Computed values

orthorhombic PdSe$_{2}$, Hf$_\text{Pd}$ defect, 1/8 substitution / r²SCAN / lattice constant a: 6.271 Å / lattice constant b: 6.277 Å / lattice constant c: 6.270 Å / mean distance from the doped site to its 6 nearest neighbours: 2.669 Å / change in volume per atom: 1.776 %
CrK$_{3}$O$_{8}$ (space group I$\bar{4}$2m, tetragonal) / M06-SX / calculated widest gap near the Fermi level: 4.328 eV / calculated gap between filled and empty levels: 4.328 eV / largest spin moment on one atom: 1.653 μB
FeCl$_{4}$ (space group Cmmm, orthorhombic), V$_\text{Cl}^{0}$ defect (1-fold site), Fe-rich environment, 40 atoms per supercell / r2SCAN+rVV10 (remark: doubtful: it includes the strain energy of another functional's geometry) / defect formation energy: -1.2 eV
MoTi$_{4}$(010) (space group P2$_{1}$/m, monoclinic), slab thickness = 8.7 Å / r²SCAN / calculated band gap: 0.0 eV
ordered Ge$_{0.8}$Si$_{0.2}$ (space group I4$_{1}$/amd, tetragonal), V$_\text{Si}^{0}$ defect, Si-rich environment, 50 atoms per supercell / r2SCAN+rVV10 (remark: doubtful) / defect formation energy: 3.0 eV
CsCl-type CoSi, Au$_\text{Co}$ defect, 1/16 substitution / optB88-vdW / density of states within about 0.4 eV of the Fermi level: 0.720 states/eV per atom / spin polarisation near the Fermi level: -28.57 % / net spin moment of the cell: 6.281 μB / largest spin moment on one atom: 0.536 μB
Ni$_{6}$Fe (space group Immm, orthorhombic) / r²SCAN / net moment: 1.0 μB/atom
BiCa$_{2}$F(110) (space group P2$_{1}$/c, monoclinic), slab thickness = 10.6 Å / BEEF-vdW / ionization energy: 4.1 eV
α-UOF$_{4}$, V$_\text{O}^{0}$ defect, supercell size: 36 atoms / HSE (remark: doubtful) / calculated widest gap near the Fermi level: 2.545 eV
Al$_{2}$CoRu$_{2}$(001) (space group I4/mmm, tetragonal), slab thickness = 14.0 Å / GGA-PBEsol / net moment: 0.5 μB/atom
InSbO3 (space group R-3), sheet, 3 layers / MS0 / hole mass (harmonic mean over directions): 3.396 m_e
PtCoZr$_{4}$(101) (space group P4/mcc, tetragonal), slab thickness = 8.3 Å / r²SCAN / mean distance to the nearest neighbour: 2.605 Å / distance between the film's outermost nuclei: 6.912 Å / shortest distance between two atoms: 2.495 Å
SnCdO$_{3}$ (space group Pnma, orthorhombic), Bi$_\text{Sn}$ defect, Bi doping level: 12.5% / HSE / calculated gap between filled and empty levels: 0.000 eV
NbAlO$_{4}$ (space group I4$_{1}$md, tetragonal) / r²SCAN / mean electron mass: 2.00 m_e
Os$_{2}$LaB$_{2}$ (space group Fddd, orthorhombic), Xe$_\text{i}^{0}$ defect, 30-atom supercell, referenced to the pure elements / SG4 (remark: doubtful: it includes the strain energy of another functional's geometry) / defect formation energy: 8.9 eV
SnNiAuIn (space group P3m1, trigonal) / HISS / density of states within about 0.4 eV of the Fermi level: 0.344 states/eV per atom